First-principles data

MgZnO2 (R-3m) by PET-MAD-S 1.6 (machine-learned potential) -> polycrystalline shear modulus in the Voigt-Reuss-Hill approximation 90.80 GPa, E_VRH 231.2 GPa, relative energy E_rel (reference: Pmm2 structure) -24.67 meV/atom
MoPtSi (F-43m) by DFT-PBE -> ⟨v_F⟩ 2.367 10⁵ m/s, polycrystalline shear modulus in the Voigt-Reuss-Hill approximation 5.02 GPa, E_VRH 14.92 GPa, C11 191.2 GPa, C12 187.7 GPa, C44 9.80 GPa
MnFeGaAs (P2₁) by DFT (LDA) -> D(E) averaged from about 0.2 eV below to about 0.2 eV above E_F 0.649 states/eV per atom, spin polarization near E_F -61.45 %, maximum local spin moment 2.052 μB
Zr₆TiGeO₁₆ (C2), -1.2% biaxial strain parallel to (001) by DFT-r2SCAN -> theoretical bandgap energy 4.0 eV